DFT results

Compound & Space group & System & Theory & Remark & Relative lowering of the 300 K lattice thermal conductivity [%] & Added lattice thermal resistivity Δ(1/κ$_L$) at room temperature [m K/kW] \\
\hline
zinc-blende gallium monophosphide & F$\bar{4}$3m & Zr$_\text{Ga}$ center, q = +1, defect density 1×10²⁰ cm⁻³, without phonon-carrier scattering & r²SCAN + T-matrix and Boltzmann transport & this method missed its lab check on dopants that give free carriers; the defect's scattering is probably a little low & 63 & 16 \\
3C-carborundum & - & Se$_\text{C}$ center, q = +2, defect density 1×10²⁰ cm⁻³, without phonon-carrier scattering & HSE06 (partly with r²SCAN force constants) + T-matrix and Boltzmann transport & the same calculation in r2SCAN missed its lab check on dopants that give free carriers; the defect's scattering is probably a little low; may not be converged in the phonon mesh & 59 & 2.7 \\
wurtzite AlN & P63mc & Cl on N's site, charge +2, no free-carrier scattering, 1e20 defects/cm³, averaged over directions & r²SCAN + T-matrix and Boltzmann transport & this method missed its lab check on dopants that give free carriers; the defect's scattering is probably a little low & 51 & 3.0 \\
sapphire (aluminum(III) oxide) & - & vacancy on O's site, neutral defects, 1 × 10²⁰ cm⁻³, directionally averaged & HSE06 (partly with r²SCAN force constants) + T-matrix and Boltzmann transport & the same calculation in r2SCAN missed its lab check; a lower structure may have been missed; this charge state may not be the stable one & 10 & 3.0 \\
zinc-blende aluminium arsenide & F$\bar{4}$3m & Ta$_\text{Al}$ center, defect conc. 1E20/cm³, zero charge, 2 unpaired e⁻ & PBEsol (partly with r²SCAN force constants) + T-matrix and Boltzmann transport & the same calculation in r2SCAN missed its lab check; leaves out scattering by the defect's spin or reorientation & 65 & 26 \\
wurtzite zinc monoxide & - & Si$_\text{Zn}$ center, defects of charge +2 at 1×10²⁰ cm⁻³, no scattering by free electrons or holes, mean over crystal directions & PBEsol (partly with r²SCAN force constants) + T-matrix and Boltzmann transport & the same calculation in r2SCAN missed its lab check on dopants that give free carriers; the defect's scattering is probably a little low & 28 & 8.3 \\
alpha-gallium sesquioxide & R$\bar{3}$c & B$_\text{Ga}$ center, charge state 0, optimized geometry with off-center B, 1E20 defects/cc, directional average & PBEsol (partly with r²SCAN force constants) + T-matrix and Boltzmann transport & the same calculation in r2SCAN missed its lab check; the change in the bonds probably reaches beyond the atoms calculated & 15 & 12 \\
cubic diamond (carbon) & - & O$_\text{i}$ center, neutral defects at 1e20 cm⁻³ & PBEsol (partly with r²SCAN force constants) + T-matrix and Boltzmann transport & the same calculation in r2SCAN missed its lab check; from a small supercell, whose images affect the defect strongly & 57 & 0.57 \\
zinc-blende GeSi & - & Ru$_\text{Si}$ center, ordered model, charge q = 0, n$_{def}$ = 1×10²⁰ cm⁻³ & PBEsol (partly with r²SCAN force constants) + T-matrix and Boltzmann transport & the same calculation in r2SCAN missed its lab check; from a small supercell, whose images affect the defect strongly; the real, disordered material conducts heat much less well & 56 & 12 \\
diamond-cubic germanium & Fd$\bar{3}$m & Cd$_\text{Ge}$ center, q = -2, defect density 1×10²⁰ cm⁻³, without phonon-carrier scattering & PBEsol (partly with r²SCAN force constants) + T-matrix and Boltzmann transport & the same calculation in r2SCAN missed its lab check on dopants that give free carriers; the host's gap nearly or wholly closes in this functional; sensitive to a small gap between the defect's levels & 39 & 13 \\
zinc-blende BP & F-43m & Y on B's site, neutral, Y relaxed off the site, 1e20 defects/cm³ & HSE06 (partly with r²SCAN force constants) + T-matrix and Boltzmann transport & the same calculation in r2SCAN missed its lab check; may not be converged in the phonon mesh; from a small supercell, whose images affect the defect strongly & 78 & 6.7 \\
rock-salt magnesium monoxide & - & Ni$_\text{Mg}$ center, q = +2, defect density 1×10²⁰ cm⁻³, without phonon-carrier scattering & PBEsol (partly with r²SCAN force constants) + T-matrix and Boltzmann transport & the same calculation in r2SCAN missed its lab check on dopants that give free carriers; the defect's scattering is probably a little low & 19 & 4.4 \\
ZnInGaO4 & R3m & Sn on In's site, ordered model, charge +1, no free-carrier scattering, 1e20 defects/cm³, averaged over directions & PBEsol (partly with r²SCAN force constants) + T-matrix and Boltzmann transport & the same calculation in r2SCAN missed its lab check on dopants that give free carriers; the defect's scattering is probably a little low; the real, disordered material conducts heat much less well; probably a little high, from the phonon mesh & 2.5 & 1.1 \\
zinc-blende AlP & F-43m & interstitial H, charge +1, no free-carrier scattering, 1e20 defects/cm³ & PBEsol (partly with r²SCAN force constants) + T-matrix and Boltzmann transport & the same calculation in r2SCAN missed its lab check on dopants that give free carriers; the defect's scattering is probably a little low; rough, as an atom is too loosely held to be harmonic; rough, as it relaxed to another structure than r2SCAN's; that move may be an artifact of one k-point & 57 & 16 \\
zinc-blende indium monoarsenide & - & P$_\text{In}$ center, q = +2, defect density 1×10²⁰ cm⁻³, without phonon-carrier scattering & HSE06 (partly with r²SCAN force constants) + T-matrix and Boltzmann transport & the same calculation in r2SCAN missed its lab check on dopants that give free carriers; the defect's scattering is probably a little low & 33 & 18 \\
zinc-blende indium monophosphide & F$\bar{4}$3m & C$_\text{In}$ center, q = +1, defect density 1×10²⁰ cm⁻³, without phonon-carrier scattering & PBEsol (partly with r²SCAN force constants) + T-matrix and Boltzmann transport & the same calculation in r2SCAN missed its lab check on dopants that give free carriers; the defect's scattering is probably a little low & 58 & 27 \\
diamond cubic Si & Fd-3m & interstitial N, charge +1, no free-carrier scattering, 1e20 defects/cm³ & r²SCAN + T-matrix and Boltzmann transport & this method missed its lab check on dopants that give free carriers; rough, as an atom is too loosely held to be harmonic & 57 & 8.0 \\
m-hafnium(IV) oxide & - & Li$_\text{i}$ center, defects of charge +1 at 1×10²⁰ cm⁻³, no scattering by free electrons or holes, mean over crystal directions & PBEsol (partly with r²SCAN force constants) + T-matrix and Boltzmann transport & the same calculation in r2SCAN missed its lab check on dopants that give free carriers; the defect's scattering is probably a little low; the host's anharmonic force constants fit less well than usual & 8.4 & 7.0 \\
wurtzite gallium mononitride & - & vacancy on N's site, defects of charge +3 at 1×10²⁰ cm⁻³, no scattering by free electrons or holes, mean over crystal directions & HSE06 (partly with r²SCAN force constants) + T-matrix and Boltzmann transport & the same calculation in r2SCAN missed its lab check on dopants that give free carriers; the defect's scattering is probably a little low; a lower structure may have been missed; this charge state may not be the stable one & 60 & 6.2 \\
zinc-blende boron monoarsenide & - & Al$_\text{B}$ center, neutral defects at 1e20 cm⁻³ & HSE06 (partly with r²SCAN force constants) + T-matrix and Boltzmann transport & the same calculation in r2SCAN missed its lab check & 88 & 4.4 \\